DFT results

polar orthorhombic (Pca21) HfO2 with Zr on 75% of the cation sites, with the dopants filling adjacent cation planes in turn, normal to the polar phase's a axis (stress-free, Zr24Hf8O64 cell, uniform polarization reversal through the tetragonal structure) was studied in r2SCAN+rVV10 (remark: not checked against measurements), where its ferroelectric switching barrier equals 51.5 meV per formula unit, its end-point energy difference of the switching path (final minus initial) at fixed dopant arrangement equals 0.0 meV per formula unit and its spontaneous polarization Ps (half the switched charge along c) equals 53.8 μC/cm².

Within r2SCAN+rVV10 on rescaled PBEsol geometries, the surface step with line direction [0001] on the (10-10) plane of Ru in P63/mmc, No. 194 (single-layer height, without reconstruction) (remark: this method missed its lab check; run without spin, though a magnetic state lies lower) is found to have an edge energy per length divided by that of the step parallel to [-12-10] of 2.45 and a line energy of an isolated step (extrapolated from terraces 4.0 to 14.8 Å wide) of 258.7 meV/Å.

the gas-phase ion-pair formation e⁻ + CoMe(CO)2 → Co(CO)2⁺ + CH3⁻ + e⁻ was studied in B2GP-PLYP-D3(BJ)//ωB97X-D3(BJ) (remark: not checked against measurements), where its thermodynamic threshold energy at 0 K equals 8.72 eV.

Within LC-ωPBE-D3(BJ)/SMD//B3LYP-D4, the formation of SiH3F and H2O from HF and SiH3(OH) in aqueous solution (non-ionized species at 1 mol·L⁻¹ in pure water, solvent not modeled explicitly) (remark: checked against only a few measurements; the continuum hydrates HF too weakly) is found to have a Gibbs free energy change for the reaction at 25 °C of -31.3 kJ/mol.

The reaction HfCp2Me2 → Hf(C5H5)2Me* + Me* (HfCp2Me2 = bis(cyclopentadienyl)dimethylhafnium) at a full inhibitor layer of butanal (bound by butanal → C4H7O* + ½ H2; 4.0 per nm²), less one molecule per cell, on bare W(110) (1.48 nm² cell) was studied in rev-vdW-DF2//r2SCAN+rVV10 (remark: not checked against measurements; a higher saddle may lie on the way; from a constrained structure, not a true saddle; other bonds change too; the inhibitors move aside, over an unknown barrier; the top may be a constrained point on the way into the layer), where its ETS − E(separated reactants) equals -0.31 eV and its shift of the transition-state energy by the inhibitor, inhibited less uninhibited surface, each at its best site equals 1.57 eV.

Within HISS, P_Si in beta-Si3N4 (total magnetic moment 0 μB for q = -1 and 1 μB for q = -2) (remark: it has rearranged away from the named sites; one charge is never the lowest (negative U); such values missed their lab check) is found to have a Franck-Condon photoionization energy for electron release from charge -2 of 3.14 eV and a vertical emission energy for recombination of a valence band hole with the defect in charge state -2 of 3.49 eV.

An O atom (neighbours Zn at 1.96 Å (which has 4 O), Zn at 1.98 Å (4 O), Zn at 2.00 Å (4 O), Zn at 2.00 Å (4 O)) in amorphous In-Zn-O with In:Zn = 1:3 (defect-free, melt-quenched sample 4, broadened by 1 eV, energy scale aligned to the experimental peak of ZnO) was studied in r2SCAN with a full core hole (remark: such values missed their lab check; a learned potential made the glass), where its X-ray absorption onset E_onset at the O K edge (0.25 Mb criterion) equals 532.29 eV, its spectral centroid Ec of the oxygen K-edge absorption in the range 528 to 548 eV equals 538.56 eV, its O K-edge XANES peak energy (peak 1 of 4) equals 535.1 eV, its O K-edge XAS peak position (peak 2 of 4) equals 540.9 eV, its O K-edge photoabsorption peak location (no. 3 of 4) equals 543.7 eV and its O K-edge XAS peak position (4th of 4 peaks) equals 547.1 eV.

aqueous-phase scission of the silicon–oxygen bond in SiF3-OSiH3 (a molecular model for SiO2) by HCl (3 additional explicit water molecules, 1 M preassociated etchant, associative pathway) was studied in ωB97M-V/C-PCM//B3LYP-D4 (remark: this method missed its lab check; the change with temperature is unreliable), where its log10 of the Eyring rate constant per bond (s⁻¹) at 80 °C and 1 M preassociated etchant equals -1.6.

The initial uptake of tricarbonyl(1,3-cyclohexadiene)ruthenium with no inhibitor on TiN(111) bearing a full monolayer of O on the next N sites, one third of them capped with H, vs. amorphous SiO2 at 4.1 OH/nm² (precursor pressure at the surface 10 Pa) was studied in transition-state theory on r2SCAN+rVV10 (no better than guessing on published processes) (remark: this method missed its lab check on sticking probabilities; first steps on ideal surfaces, not a film's selectivity; one patch of a glass that a learned potential made; the limits are for a further step that takes 1 s or no time; the slab has a lower form; this approach missed its lab check on selectivity; uptake on SiO2 may be too low), where its lower bound on log₁₀(r_TiN,ox/r_SiO2) for oxidized TiN at 150 °C equals -9.9, its lower bound on log₁₀(r_TiN,ox/r_SiO2) for oxidized TiN at 250 °C equals -7.6, its lower bound on log₁₀(r_TiN,ox/r_SiO2) for oxidized TiN at 350 °C equals -6.0, its upper limit of log10 of the uptake rate on oxidized TiN over that on SiO2 at 150 °C equals -2.1, its upper limit of log10 of the uptake rate on oxidized TiN over that on SiO2 at 250 °C equals 1.1 and its upper limit of log10 of the uptake rate on oxidized TiN over that on SiO2 at 350 °C equals 1.0.

Mg_Ga in β-Ga2O3 in C2/m, No. 12 (Ga_oct site, defect charge -1) was studied in hybrid DFT (HSE06), where its minimum principal value of the onsite force-constant tensor Φii of the magnesium atom equals 9.4 eV/Å², its Mg self-force constant in the principal direction of intermediate stiffness equals 13.2 eV/Å² and its on-site IFC of Mg (stiffest axis) equals 13.3 eV/Å².

A surface Ge atom (bonded to H and 2 Ge, and to C of the adsorbate; 0.1 Å above the adsorbate-free surface's top heavy atom) beside reacted hexafluorobutadiene (inserted into a surface Ge-Si bond) on Si0.5Ge0.5(100)-(2×1) with the dangling bond of every dimer atom saturated by one H (coverage = 0.82/nm2) was studied in r2SCAN+rVV10 (remark: one random arrangement of the alloy; other products may be lower), where its bond distance R(Ge–H) equals 1.54 Å, its shortest Ge-Ge bond distance equals 2.42 Å, its largest bonded Ge–Ge distance equals 2.45 Å and its surface–adsorbate Ge–C bond length equals 2.04 Å.

the reaction N2H4* → 2 NH2* on Ir(111) precovered with 3.9 NH per nm² (1.03 nm² cell) was studied in rev-vdW-DF2 (remark: not checked against measurements; the layer has a lower arrangement that the search missed; the search may have missed a lower arrangement of the layer), where its ΔrE for separately adsorbed species equals -0.82 eV.

The recoil ejection of Al from the surface of clean (100) surface of aluminum (kick along the outward normal to the Al atom, which has 8 Al-Al bonds to the surface and is outermost, 1.27 nm² cell at 0 K) was studied in r2SCAN molecular dynamics (remark: not checked against measurements), where its estimated residual outward kinetic energy of Al after escape, for a recoil energy of 4.473 eV equals 0.15 eV and its estimated residual outward kinetic energy of Al after escape, for a recoil energy of 6.179 eV equals 1.89 eV.

Within RPBE//rev-vdW-DF2, the reaction CCCHCHCHO* + O* → CCCHCCHO* + OH* on Cu(111) is found to have a ΔE‡ from the separately adsorbed reactants of 1.12 eV.

The etch reaction ScF3(s) + HNMe2(g) → ScF2(NMe2)(g) + HF(g) of ScF3 (bulk) in Pm-3m was studied in ωB97M-V//r2SCAN+rVV10 (remark: only r2SCAN+rVV10 has a lab check's verdict), where its ΔE_overall per atom removed equals 5.03 eV.

Within rev-vdW-DF2, CH3C(CH2)CH2* → CH3C(CH)CH2* + H* on the Al-terminated Al3Ta(110) surface is found to have a stretched C-H bond length in the TS geometry (bond breaking) of 1.52 Å, a ν‡ (magnitude of the imaginary frequency, fixed slab) of 991 cm-1, a Bader charge on the adsorbate in the transition state (net) of -1.44 e and an E_ZPE(TS) − E_ZPE(IS) of -0.21 eV.